Calculated properties

[PBEsol on rescaled r²SCAN geometries] cubic Cu (Fm-3m), suspended (100)-oriented film, 0.72 nm in thickness,, slab of 4 atomic layers, ordered O adlayer (7.8 atoms/nm²) on the top surface, 300 K, transport along [011] (remark: not checked against measurements): ballistic conductance per unit width G/W = 7.57 G₀/nm, conductance per unit cross-section in the ballistic limit = 0.823 ×10¹⁵ S/m², bulk-normalized ballistic conductance per area = 0.696, relative conductivity σ/σ_bulk (constant-τ approximation, same τ for both) = 0.546, ballistic conductance relative to the clean film along the same crystal direction = 0.667
[PBEsol + non-self-consistent spin-orbit coupling on rescaled r²SCAN geometries] Nb (Im-3m), free-standing 0.48 nm thick (111) film, 5 atomic layers, 300 K, current along [1-21] (remark: not checked against measurements): ballistic Landauer conductance per unit width at μ − E_F = -0.2 eV = 4.10 G₀/nm, ballistic Landauer conductance per unit width at μ − E_F = -0.1 eV = 3.91 G₀/nm, ballistic Landauer conductance per unit width at μ − E_F = +0.1 eV = 4.14 G₀/nm, ballistic Landauer conductance per unit width at μ − E_F = +0.2 eV = 4.46 G₀/nm
[RPBE on rescaled r²SCAN geometries] cubic NiSi2 (Fm-3m), suspended (111)-oriented film, 2.18 nm in thickness,, 21-atomic-layer slab, both surfaces Si-terminated, unrelaxed spacing of 0.78 Å to the subsurface Ni layer, T = 300 K, transport along [1-21] (remark: not checked against measurements): ballistic Landauer conductance per unit width at μ − E_F = -0.2 eV = 13.0 G₀/nm, ballistic Landauer conductance per unit width at μ − E_F = -0.1 eV = 13.8 G₀/nm, ballistic Landauer conductance per unit width at μ − E_F = +0.1 eV = 15.7 G₀/nm, ballistic Landauer conductance per unit width at μ − E_F = +0.2 eV = 16.9 G₀/nm
[PBEsol on rescaled r²SCAN geometries] tetragonal Al2Cu (I4/mcm), suspended (110)-oriented film, 0.99 nm in thickness,, [1-1-1] transport at 300 K, 9-atomic-layer slab with two Al-terminated surfaces, each cleaved 1.35 Å above the underlying Al layer, top side carrying an ordered N adlayer of 4.9 × 10¹⁴ atoms/cm² (remark: not checked against measurements): ballistic conductance per unit width G/W = 6.99 G₀/nm, conductance per unit cross-section in the ballistic limit = 0.546 ×10¹⁵ S/m², bulk-normalized ballistic conductance per area = 0.556, relative conductivity σ/σ_bulk (constant-τ approximation, same τ for both) = 0.336, ballistic conductance relative to the clean film along the same crystal direction = 0.564
[RPBE on rescaled r²SCAN geometries] tetragonal NbAs (I41md), suspended (112)-oriented film, 0.68 nm in thickness,, 6 atomic layers thick, inequivalent surfaces, Nb termination on top, current in the [1-10] direction at 300 K (remark: not checked against measurements; functionals differ widely on its moments; very sensitive to the Fermi level): ballistic conductance per unit width G/W = 0.840 G₀/nm, conductance per unit cross-section in the ballistic limit = 0.0951 ×10¹⁵ S/m², bulk-normalized ballistic conductance per area = 1.58, relative conductivity σ/σ_bulk (constant-τ approximation, same τ for both) = 0.364, majority-spin fraction of the ballistic conductance = 61 %
[DFT (r2SCAN)] tetragonal AlTi (P4/mmm), suspended (111)-oriented film, 0.69 nm in thickness,, 3-atomic-layer film at 300 K, current flow parallel to [1-10], indexed in the four-atom cell setting (remark: not checked against measurements; magnetic here, unlike the bulk, perhaps spuriously; functionals differ widely on its moments): ballistic conductance per unit width G/W = 3.37 G₀/nm, conductance per unit cross-section in the ballistic limit = 0.377 ×10¹⁵ S/m², bulk-normalized ballistic conductance per area = 0.448, relative conductivity σ/σ_bulk (constant-τ approximation, same τ for both) = 0.319, majority-spin fraction of the ballistic conductance = 57 %
[PBEsol + non-self-consistent spin-orbit coupling on rescaled r²SCAN geometries] cubic AlRh (Pm-3m), suspended (111)-oriented film, 3.01 nm in thickness,, 35 atomic layers, Al-terminated on both sides, T = 300 K, transport along [1-21] (remark: not checked against measurements): ballistic Landauer conductance per unit width at μ − E_F = -0.2 eV = 15.2 G₀/nm, ballistic Landauer conductance per unit width at μ − E_F = -0.1 eV = 15.8 G₀/nm, ballistic Landauer conductance per unit width at μ − E_F = +0.1 eV = 15.2 G₀/nm, ballistic Landauer conductance per unit width at μ − E_F = +0.2 eV = 16.5 G₀/nm
[DFT (r2SCAN)] cubic AlIr (Pm-3m), suspended (100)-oriented film, 0.45 nm in thickness,, 3 atomic layers, Al-terminated on both sides, T = 300 K, transport along [010] (remark: not checked against measurements): ballistic conductance per unit width G/W = 6.01 G₀/nm, conductance per unit cross-section in the ballistic limit = 1.04 ×10¹⁵ S/m², bulk-normalized ballistic conductance per area = 3.21, relative conductivity σ/σ_bulk (constant-τ approximation, same τ for both) = 2.13